{"formula": "Cu substituting for Si at the Σ19 (331)[1-10] symmetric tilt grain boundary in diamond-cubic Si", "case": "charge 0, one solute atom per 0.97 nm²", "xc": "DFT-HSE06", "remark": "not checked against measurements; its electronic state is unsure", "ΔE_seg for the most stable segregation site, bulk Si substitutional reference (negative = attractive) [eV]": -0.51}